{"formula": "BaCoIrGe₂", "sg": "I-4m2", "xc": "DFT-r2SCAN", "Co spin moment magnitude (with SOC) [μB]": 0.48}
{"formula": "BaYb₂O₄", "sg": "Pnma", "xc": "DFT-r2SCAN", "Yb spin moment magnitude (with SOC) [μB]": 0.84, "total spin magnetization with SOC [μB per formula unit]": 1.83}
{"formula": "YbMn₂Sb₂", "sg": "P-3m1", "xc": "r²SCAN+rVV10", "Mn spin moment magnitude (with SOC) [μB]": 4.17}
{"formula": "CuMnSn₂Te₅", "sg": "Cmc2₁", "xc": "r²SCAN+rVV10", "Mn spin moment magnitude (with SOC) [μB]": 3.85, "total spin magnetization with SOC [μB per formula unit]": 3.21}
{"formula": "Ba₂FeSbO₆", "sg": "Fm-3m", "xc": "r²SCAN+U", "Fe spin moment magnitude (with SOC) [μB]": 4.02}
{"formula": "Hf₂CoRu₅B₂", "sg": "P4/mbm", "xc": "DFT-r2SCAN", "Co spin moment magnitude (with SOC) [μB]": 2.24, "total spin magnetization with SOC [μB per formula unit]": 3.16}
{"formula": "V₄CoIr₃", "sg": "I4/mmm", "xc": "DFT-r2SCAN", "V spin moment magnitude (with SOC) [μB]": 0.64, "Co spin moment magnitude (with SOC) [μB]": 1.20}
{"formula": "Cu₂NiTaO₆", "sg": "P1", "xc": "r²SCAN+U", "Ni spin moment magnitude (with SOC) [μB]": 1.69}
{"formula": "Nb2WFe", "sg": "P4/mmm", "xc": "DFT-r2SCAN", "Nb spin moment magnitude (with SOC) [μB]": 0.31, "Fe spin moment magnitude (with SOC) [μB]": 2.20, "total spin magnetization with SOC [μB per formula unit]": 1.23}
{"formula": "Ag₂MnSb₂S₆", "sg": "C2/m", "xc": "DFT-r2SCAN", "Mn spin moment magnitude (with SOC) [μB]": 4.24}
{"formula": "Ti₆PtZn", "sg": "Pm-3", "xc": "DFT-r2SCAN", "Ti spin moment magnitude (with SOC) [μB]": 0.35}
{"formula": "Y₂HfInN", "sg": "P4/mmm", "xc": "DFT-r2SCAN", "Hf spin moment magnitude (with SOC) [μB]": 0.16, "total spin magnetization with SOC [μB per formula unit]": 0.75}
{"formula": "ScTaFe₂", "sg": "Fm-3m", "xc": "DFT-r2SCAN", "Fe spin moment magnitude (with SOC) [μB]": 1.08}
{"formula": "LiCeIrH₆", "sg": "F-43m", "xc": "DFT-r2SCAN", "Ce spin moment magnitude (with SOC) [μB]": 1.07}
{"formula": "Tl₂Ag₂PuSe₄", "sg": "C2/m", "xc": "r²SCAN+rVV10", "Pu spin moment magnitude (with SOC) [μB]": 4.09}
{"formula": "Fe₂Pd₈Bi", "sg": "C2/m", "xc": "DFT-r2SCAN", "Fe spin moment magnitude (with SOC) [μB]": 3.52, "total spin magnetization with SOC [μB per formula unit]": 8.41}
{"formula": "FeNb₄Te₄", "sg": "Pbam", "xc": "r²SCAN+rVV10", "Fe spin moment magnitude (with SOC) [μB]": 1.78, "total spin magnetization with SOC [μB per formula unit]": 1.97}
{"formula": "La₂CoGa₄Sn₂", "sg": "I4/mmm", "xc": "DFT-r2SCAN", "Co spin moment magnitude (with SOC) [μB]": 1.23}
{"formula": "Li₄PaHf₃S₈", "sg": "R-3m", "xc": "DFT-r2SCAN", "Pa spin moment magnitude (with SOC) [μB]": 0.64}
{"formula": "CsNpTeSe", "sg": "R3m", "xc": "r²SCAN+rVV10", "Np spin moment magnitude (with SOC) [μB]": 3.63}
{"formula": "Eu₂Pt₂In", "sg": "C2/c", "xc": "DFT-r2SCAN", "Eu spin moment magnitude (with SOC) [μB]": 6.74, "total spin magnetization with SOC [μB per formula unit]": 14.01}
{"formula": "TlCrAsO₆", "sg": "C2", "xc": "DFT-r2SCAN", "Cr spin moment magnitude (with SOC) [μB]": 1.64, "total spin magnetization with SOC [μB per formula unit]": 2.00}
{"formula": "Fe₂IrPt₅", "sg": "Pbam", "xc": "DFT-r2SCAN", "Fe spin moment magnitude (with SOC) [μB]": 3.54}
{"formula": "PaUSbN₂", "sg": "I4mm", "xc": "DFT-r2SCAN", "U spin moment magnitude (with SOC) [μB]": 1.48, "total spin magnetization with SOC [μB per formula unit]": 1.89}
{"formula": "CoSnO₃", "sg": "R3c", "xc": "r²SCAN+U", "Co spin moment magnitude (with SOC) [μB]": 2.57}
{"formula": "CoPd2Sn6", "sg": "P21/c", "xc": "DFT-r2SCAN", "Co spin moment magnitude (with SOC) [μB]": 0.73}
{"formula": "LuCrPoO₆", "sg": "P-31c", "xc": "DFT-r2SCAN", "Cr spin moment magnitude (with SOC) [μB]": 2.10}
{"formula": "Sr₂CmO₄", "sg": "Pbam", "xc": "DFT-r2SCAN", "absolute local spin moment on curium including SOC [μB]": 5.30}
{"formula": "Na₃Mn₂HfS₆", "sg": "C2/m", "xc": "DFT-r2SCAN", "Mn spin moment magnitude (with SOC) [μB]": 4.06}
{"formula": "UPuNiPt", "sg": "F-43m", "xc": "DFT-r2SCAN", "U spin moment magnitude (with SOC) [μB]": 1.26, "Pu spin moment magnitude (with SOC) [μB]": 4.44}
{"formula": "Sc₈Co₂Sn", "sg": "C2/m", "xc": "DFT-r2SCAN", "Co spin moment magnitude (with SOC) [μB]": 0.82}
{"formula": "Hf2Fe7", "sg": "C2/m", "xc": "DFT-r2SCAN", "Hf spin moment magnitude (with SOC) [μB]": 0.46, "total spin magnetization with SOC [μB per formula unit]": 15.67}